DFT results

compound; symmetry; system; method; remark; result
CHNC(ads) → CH(ads) + CN(ads) on δ-Ni2Si(100) with Ni termination, axes b < a < c; -; -; RPBE//rev-vdW-DF2; -; activation barrier from the adsorbed reactant 0.85 eV
bare AlAs(110) surface; -; reaction Zn (adatom) + Al (top layer) → Zn (top layer) + Al (adatom) (an adatom's exchange into the top layer), cell cross-section 1.36 nm² parallel to the surface; transition-state theory on rev-vdW-DF2//r2SCAN+rVV10; not checked against measurements; "log10 of the rate constant of crossing the barrier in s⁻¹ (400 °C) 1.3; log10 of the rate constant of crossing the barrier in s⁻¹ (550 °C) 3.4; log10 of the rate constant of crossing the barrier in s⁻¹ (700 °C) 4.8"
amorphous SiOCN with 11 at.% H (Si40O40N18C10H14 model); -; reaction Si-O + HF → Si-F + H-O of one molecule with one Si-O bond, at one 1.65 Å bond picked for a low transition state, with the attacked Si bonded to 1 O, 2 N and 1 C, and the leaving O to 2 Si at an angle of 121° to the bond; r2SCAN on r2SCAN+rVV10 geometries; "the same calculation in r2SCAN+rVV10 missed its lab check on reaction energies; the glass is a bond-switching model"; reaction energy (from the free gas and the empty glass, negative if favourable) -0.20 eV
β-Si3N4; -; Ge_N, 3-coordinate N site, mean N–Si bond length 1.73 Å, spin-only moments 0 μB (charge +3) and 1 μB (charge +2), charge +3 in a higher-lying local minimum; DFT-HSE06; "a lower electronic state was found; one charge is never the lowest (negative U); one vibration describes it poorly; such values missed their lab check"; "Huang Rhys factor (charge +3, from the geometry of charge +2) 31; effective phonon energy (charge +3, along the +3/+2 configuration coordinate) 37 meV; Huang Rhys factor (charge +2, from the geometry of charge +3) 43; effective phonon energy (charge +2, along the +3/+2 configuration coordinate) 37 meV; emission width at 0 K (electron capture at charge +3) 0.48 eV"
hydroxylated monoclinic HfO2(-111) surface (2.3 terminal OH/nm², 2.3 bridging OH/nm²); -; "surface Hf atom (bonded to 6 O, and to O of the adsorbate; 1.5 Å below the adsorbate-free surface's top heavy atom) beside intact adsorbed Hf(MeCp)2Me(OMe), adsorbed at a surface density of 0.76 × 10¹⁴ per cm²"; HSE06 ΔSCF on r2SCAN+rVV10 geometries; "its lab check passed, but had no case like this; its calibration, in a metal, may not carry over; less sure for a transition metal in a compound"; core-level Hf 4f7/2 binding energy (from the vacuum level of the adsorbate-free surface, calibrated to one measured line) 21.42 eV
low-density amorphous InGaZnO4 (5.24 g/cm³); -; "In atom (neighbours O at 2.04, 2.09, 2.10 and 2.10 Å; nearest metal Zn at 3.21 Å; 4.87 Å from the defect) at an O vacancy (charge +1; the missing O was bonded to 1 Ga and 2 Zn; nearest metals Ga at 1.9 Å, Zn at 2.3 Å, Zn at 2.3 Å, Zn at 3.1 Å and In at 3.7 Å)"; DFT-r2SCAN; "a learned potential made the glass; this form is never the stable one in HSE06"; "net s spin on the atom (in its PAW sphere) 0.002 electrons; net p spin on the atom (in its PAW sphere) 0.001 electrons; net d spin on the atom (in its PAW sphere) 0.000 electrons"
bare TiN(100) vs. a-Al2O3, σ(OH) = 7.2 nm⁻²; -; "initial uptake of tetrakis(dimethylamido)molybdenum after the inhibitor bis(dimethylamino)dimethylsilane (100 Pa; a full layer wherever it stays), precursor pressure at the surface 10 Pa"; transition-state theory on r2SCAN+rVV10 (no better than guessing on published processes); "this method missed its lab check on sticking probabilities; first steps on ideal surfaces, not a film's selectivity; one patch of a glass that a learned potential made; the slab has a lower form; this approach missed its lab check on selectivity; uptake on TiN(100) is rough"; log10 of the uptake rate on TiN(100) over that on Al2O3 (150 °C) -10.1
gaseous MoCl5(NHMe2)⁻; -; triplet, anion of: pentachloro(dimethylamine)molybdenum; r2SCAN-D4//ωB97X-D3(BJ); the singlet is spin-contaminated, so the true gap is probably about twice this; electronic energy of the singlet relative to the triplet 0.38 eV
gaseous InMe(AsH3)⁻; -; doublet, anion of: (arsine)(methyl)indium; ωB97X-D3(BJ); more diffuse functions might bind the anion more; zero-point energy 1.531 eV
5-layer stack of BN in Ab Bc Ab Ca Ac stacking; -; bottom-up stacking notation, uppercase anions; rev-vdW-DF2; not checked against measurements; "lattice constant (fixed at the lone layer's) 2.509 Å; interlayer binding energy (per interface) 21.28 meV/Å²; electrostatic potential step (vacuum above minus below) -145.9 mV; out-of-plane 2D polarization (positive upward) -1.292 pC/m"
a shorted capacitor of tetragonal (P4mm) BaTiO3 (001) between Ru-ended RuAl(001) electrodes; -; 17 cation planes thick, ending in BaO, CsCl-type RuAl strained to fit the film, abrupt single-domain model, at the interface that the polarization points toward; r2SCAN+rVV10; "not checked against measurements; the electrode is strained by up to 5.9%"; "distance from the film's outermost cations to the electrode's first plane 2.53 Å; buckling of the electrode's first plane 0.27 Å; Bader charge of the nearer half of the electrode -0.53 e/nm²; mean Bader charge of the film's outermost O -1.24 e; greatest height of the film's O beyond its outermost cations 0.04 Å"
an extra F atom in amorphous Ta4N5; -; in one cell, at the highest saddle of the easiest endless path, with nearby atoms Ta 2.01, Ta 2.09, N 2.18, Ta 2.31 Å away, without zero-point energy; RPBE on rescaled r2SCAN geometries; "not checked against measurements; a most stable site has a host atom moved to another place, and a lower one may have been missed; an unconverged hop may be higher; for H in metallic glasses such barriers are mostly above the measured ones; a learned potential made the glass"; activation energy of diffusion 2.25 eV
clean Ru(0001) surface; -; "C atom (in C2H5Zn; bonded to 2 H, C and Zn) of the adsorbed product of the step ZnEt2 → ZnEt* + Et*, adsorbed at a surface density of 0.99 × 10¹⁴ per cm²"; r2SCAN ΔSCF on r2SCAN+rVV10 geometries; "its lab check passed, but had no case like this; the product may have lower forms; a charge-transfer final state, so the main line may lie higher"; core-level C 1s binding energy (from the Fermi level, calibrated to one measured line) 282.94 eV
[Rh(OH)3(H2O)3] in water; -; singlet octahedral complex; ωB97M-V/SMD//B3LYP-D4 with 12 explicit outer waters; -; mean total intrinsic atomic orbital charge on the outer waters -0.13 e
Pbcn SnO2 (001) slab model (α-PbO2 prototype, 4 cation layers, no substrate); -; 4.7 x 5.7 x 5.2 Å reference cell for hkl, uncovered surfaces; r2SCAN on r2SCAN+rVV10 geometries; "not checked against measurements; it may have no barrier to the lower form; only metastable"; "surface energy (mean of both faces) 1.67 J/m2; energy relative to the bulk rutile (P42/mnm) phase 757.6 meV per cation; magnitude of the difference between its faces' vacuum levels 0.19 eV"
polar orthorhombic HfO2 (space group Pca2_1) with 12.5% of the cations replaced by Al and 12.5% by Ta; -; unstressed, one Hf24Al4Ta4O64 special quasi-random structure, single-domain, long axis labelled 1, positive 3 along the polarization relative to the fluorite parent phase; r2SCAN+rVV10; "not checked against measurements; uncertain, as one strain is very soft"; "piezoelectric constant d33 -7.3 pm/V; piezoelectric constant d31 -22.1 pm/V; piezoelectric constant d32 0.1 pm/V; piezoelectric constant d15 -16.0 pm/V; piezoelectric constant d24 -1.4 pm/V"
dissociation of adsorbed CN into C and N adatoms on the Al-terminated Al3Ti(110) surface; -; -; harmonic transition-state theory on RPBE//rev-vdW-DF2; -; "log10 of the forward rate constant in s⁻¹ (200 °C) 1.9; log10 of the forward rate constant in s⁻¹ (300 °C) 3.8; log10 of the forward rate constant in s⁻¹ (400 °C) 5.2; log10 of the backward rate constant in s⁻¹ (300 °C, per site at unit coverages) 2.0"
Co; P63/mmc, no. 194; H_i, ferromagnetic phase, H at its ground-state site, 6 Co in its first shell, H2 gas as the hydrogen source; PBEsol on rescaled RPBE geometries; -; "solution energy (without zero-point energy) -0.14 eV; solution energy (with zero-point energy from RPBE) -0.10 eV"
amorphous GaF3; -; reaction Ga* + F* + HCl(g) → GaCl* + HF(g) at a top Ga atom (originally bonded to 5 F), 1.39 nm² cell; RPBE//r2SCAN+rVV10; "not checked against measurements; one site of one small amorphous model"; reaction energy of the ligand's uptake -0.33 eV
amorphous In_1Sn_1O_x; -; -; DFT-r2SCAN; "a learned potential made the glass; not checked against measurements; sensitive to soft modes"; ionic part of the static dielectric constant 11.3
(2×1)-reconstructed Si(100) carrying one F on every dimer atom; -; "etch step (*Si)GeF3 + *Si-F → *Si + *Si + GeF4(g) (GeF4 leaving, with a neighbour's F; once the site has reacted with 2 F2; Ge in place of the reacting Si atom), simulation cell with a 1.18 nm² cross-section parallel to the surface"; transition-state theory on rev-vdW-DF2//r2SCAN+rVV10; r2SCAN+rVV10 missed its lab check on barriers; "log10 of the rate constant of crossing the barrier in s⁻¹ (25 °C) -23.9; log10 of the rate constant of crossing the barrier in s⁻¹ (250 °C) -7.8; log10 of the rate constant of crossing the barrier in s⁻¹ (600 °C) 0.8"
rhombohedral LaAlO3; -; Pt_i; r2SCAN with HSE06 band edges; "not converged with the cell's size; a lower state may be missing; spin-orbit coupling matters here, and is left out; less sure for a partly filled d or f shell; r2SCAN misplaces the host's 4f levels; the carriers may be the host's own; a charge may not be stable; the host's gap may be too narrow"; "transition level above valence band (+3/+2) 0.42 eV; transition level below conduction band (+3/+2) 4.90 eV"
Si–O bond scission in Si(OH)2F-OSiH3, a molecular model of SiO2, via acidic hydrolysis with H3O⁺ in water; -; 4 additional explicit water molecules, 1 M etchant, associative pathway, not the lowest path found; LC-ωPBE-D3(BJ)/SMD//B3LYP-D4; "this method missed its lab check; probably too high, as the hydronium must stay beside the bond"; Gibbs energy barrier at 25 °C (largest rise from the reactants or any minimum reached first) 68.9 kJ/mol
the gas-phase dissociative electron attachment e⁻ + CF3CF2CH3 → CH3CFCF3 + F⁻; -; parent molecule: 1,1,1,2,2-pentafluoropropane; B2GP-PLYP-D3(BJ)//ωB97X-D3(BJ); not checked against measurements; thermochemical threshold energy at 0 K 1.62 eV
interstitial oxygen in amorphous indium gallium oxide (In:Ga = 1:2); -; Fermi energy at the conduction band edge, ½O2 reference, site relaxing to an O–O peroxide dimer in the 0 charge state, with Ga at 1.95 Å and In at 2.20 Å on one end, Ga at 2.02 Å and In at 2.17 Å on the other; HSE06 (relaxed in HSE06); "a learned potential made the glass; not checked against measurements, and a related check on crystals missed; one site in one model"; "formation energy (charge 0) 0.31 eV; formation energy (charge -1) -0.43 eV; formation energy (charge -2) -1.81 eV"
tetragonal PbTiO3; P4mm; interstitial Co; r2SCAN with HSE06 band edges; "a lower state may be missing; less sure for a partly filled d or f shell; the host's gap is unsure"; "transition level above valence band (+3/+2) 0.74 eV; transition level below conduction band (+3/+2) 2.32 eV; transition level above valence band (+2/+1) 1.72 eV; transition level below conduction band (+2/+1) 1.34 eV"
pair of neutral O and Cd atoms in vacuum; -; lowest-energy electronic solution found, vs. two non-interacting atoms; scalar-relativistic CCSD(T); not checked against measurements; "interaction energy (0.5 Å apart) 780.3 eV; interaction energy (0.6 Å apart) 428.1 eV; interaction energy (0.7 Å apart) 245.5 eV; interaction energy (0.8 Å apart) 146.7 eV; interaction energy (0.9 Å apart) 89.82 eV; interaction energy (1 Å apart) 55.35 eV"
HfF4(100) with one added HfF4 unit; -; reaction Hf(CH3)2* + 2 F* → HfF2(CH3)2(g) at the added Hf atom (originally bonded to 6 F), 1.52 nm² cell; r2SCAN+rVV10; not checked against measurements; desorption energy of the etch product 1.98 eV
aqueous binding of HPO4²⁻ to [Sn(H2O)5]²⁺ yielding [Sn(HPO4)(H2O)3] + 2 H2O; -; ligand, in any protonation state: phosphate; PBE0-D3(BJ)/SMD//B3LYP-D4 with no outer waters; "the same calculation in ωB97M-V/SMD missed its lab check; the method's mean absolute error on like measurements is 8.8 log units"; log10 of the binding constant at 25 °C 21.8
monoclinic ZrO2; P21/c; interstitial H next to interstitial H, charge +1, spin 1/2, about C1 symmetry, nucleus: Zr with 7 O at 2.04 to 2.32 Å, 4.0 Å from the atom with the most spin; r2SCAN on HSE06 geometries; this charge is never the stable one; net spin on the atom (in its Voronoi cell) 0.032 electrons
amorphous indium-zinc oxide (2:1 In:Zn); -; "In atom (neighbours O at 2.07, 2.07, 2.20, 2.23, 2.35 and 2.38 Å; nearest metal Zn at 3.21 Å; 2.74 Å from the defect) at interstitial H (charge +1; as a hydroxyl; nearest metals In at 2.6 Å, Zn at 2.6 Å, In at 2.7 Å, In at 3.1 Å and In at 3.2 Å)"; HSE06 on r2SCAN geometries; "such values missed their lab check, which had only other elements; a learned potential made the glass; includes a lasting rearrangement of the glass"; "quadrupole coupling C_Q of ¹¹⁵In -334 MHz; field-gradient asymmetry η 0.61"
clean Ag(111) surface; -; recoil ejection of Ag from the surface, topmost Ag, 9-fold coordinated to Ag atoms of the surface, recoiling along the outward normal with an initial 3.86 eV, lateral cell area 0.86 nm², 0 K, single MD trajectory; r2SCAN molecular dynamics; -; "magnetic moment within the Ag's atomic spheres (at 190.77 fs) 0.00 μB; magnetic moment within the Ag's atomic spheres (at 244.77 fs) 0.29 μB"